First-principles data

Task: estimate the DFT (r2SCAN) result for a (001)-oriented CBTS surface (space group I222).
Answer: surface energy per unit area 0.30 J/m2

Task: estimate the DFT (r2SCAN) result for a (10-10)-oriented Rh₂SnBi surface (space group P-6m2).
Answer: surface energy per unit area 1.07 J/m2

Task: estimate the r²SCAN+rVV10 result for a (210)-oriented HfTaN₂ surface (space group P4/mmm).
Answer: surface energy per unit area 2.15 J/m2

Task: estimate the DFT (r2SCAN) result for a (112)-oriented tantalum phosphide surface (space group I4₁md).
Answer: surface energy per unit area 2.39 J/m2

Q: What does DFT (r2SCAN) give for a (011)-oriented MgAu₁₄In surface (space group Amm2) (remark: perhaps lowered by a distortion)?
A: The surface energy per unit area is 0.88 J/m2.

Q: What does DFT (r2SCAN) give for a (110)-oriented BeGa₂GeN₄ surface (space group I-42m)?
A: The surface energy per unit area is 2.13 J/m2.

Q: What does DFT (r2SCAN) give for a (212)-oriented Ni₅SiB surface (space group P4/nbm) (non-spin-polarized)?
A: The surface energy per unit area is 2.47 J/m2.

Task: estimate the r²SCAN+rVV10 result for the (11-20) surface of CaNi3Al2 (space group P6/mmm) (no spin).
Answer: surface energy per unit area 1.83 J/m2

Q: What does DFT (r2SCAN) give for a (011)-oriented LaCuS₂ surface (space group P2₁/c)?
A: The surface energy per unit area is 0.55 J/m2.

Task: estimate the r²SCAN+rVV10 result for a (111)-oriented Hf₂TcPd surface (space group Fm-3m).
Answer: surface energy per unit area 2.46 J/m2

Q: What does r²SCAN+rVV10 give for a (001)-oriented SrLaPt surface (space group Pnma)?
A: The surface energy per unit area is 0.69 J/m2.

Q: What does DFT (r2SCAN) give for a (110)-oriented Th₂Al₃Si₄ surface (space group Cmce)?
A: The surface energy per unit area is 1.05 J/m2.

Task: estimate the DFT (r2SCAN) result for the (331) surface of CsNbN2 (space group Fd-3m) (remark: may be polar).
Answer: surface energy per unit area 1.33 J/m2

Q: What does r²SCAN+U+rVV10 give for the (100) surface of Rb2NaMoCl6 (space group Fm-3m)?
A: The surface energy per unit area is 0.35 J/m2.

Q: What does DFT (r2SCAN) give for a (211)-oriented Mg₁₆CdAl₁₂ surface (space group I-43m)?
A: The surface energy per unit area is 0.82 J/m2.

Task: estimate the r²SCAN+rVV10 result for a (211)-oriented brownmillerite Sr₂In₂O₅ surface (space group Ima2).
Answer: surface energy per unit area 1.37 J/m2

Q: What does DFT (r2SCAN) give for a (01-13)-oriented divanadium carbide surface (space group P-3m1)?
A: The surface energy per unit area is 3.04 J/m2.

Task: estimate the DFT (r2SCAN) result for the (104) surface of PrNi2Bi2 (space group P4/nmm) (no spin).
Answer: surface energy per unit area 0.78 J/m2

Q: What does DFT-PBEsol give for the (30-31) surface of hexagonal WC (space group P-6m2)?
A: The surface energy per unit area is 4.12 J/m2.
Measurements on WC (P-6m2) find a mean surface energy of 2.8 J/m².

Task: estimate the DFT (r2SCAN) result for a (010)-oriented surface of alumotantite (aluminum tantalate).
Answer: surface energy per unit area 1.40 J/m2

Q: What does DFT (r2SCAN) give for a (211)-oriented Ni₄Al surface (space group I4/m)?
A: The surface energy per unit area is 2.48 J/m2.

Task: estimate the DFT (r2SCAN) result for a (412)-oriented SrPtSi surface (space group P2₁3).
Answer: surface energy per unit area 1.21 J/m2

Task: estimate the DFT (r2SCAN) result for a (010)-oriented Y₂Pt₄Ga₃ surface (space group Cmce) (terminated at a different atomic plane).
Answer: surface energy per unit area 1.41 J/m2

Task: estimate the r²SCAN+U result for a (111)-oriented BaSrNiWO₆ surface (space group F-43m).
Answer: surface energy per unit area 1.17 J/m2

Q: What does DFT (r2SCAN) give for a (0001)-oriented RbK₂SmV₂O₈ surface (space group P-3m1) (remark: may be polar)?
A: The surface energy per unit area is 0.76 J/m2.

Task: estimate the DFT (r2SCAN) result for a (110)-oriented HgBeTe₂ surface (space group I-42d).
Answer: surface energy per unit area 0.26 J/m2

Task: estimate the DFT (r2SCAN) result for a (012)-oriented HfCrSi surface (space group Pnma).
Answer: surface energy per unit area 2.32 J/m2

Q: What does DFT (r2SCAN) give for a (211)-oriented cubic perovskite barium stannate surface?
A: The surface energy per unit area is 1.38 J/m2.

Q: What does DFT (r2SCAN) give for the (111) surface of Th2Cu2Sn (space group Cmmm)?
A: The surface energy per unit area is 1.19 J/m2.

Q: What does DFT (r2SCAN) give for a (112)-oriented Mn₅Ga₂Si surface (space group I4/mmm)?
A: The surface energy per unit area is 1.58 J/m2.

Q: What does r²SCAN+rVV10 give for a (101)-oriented BiHgO₂Cl surface (space group P2₁/m)?
A: The surface energy per unit area is 0.48 J/m2.

Task: estimate the DFT (r2SCAN) result for a (015)-oriented HfNb₃ surface (space group Immm).
Answer: surface energy per unit area 2.14 J/m2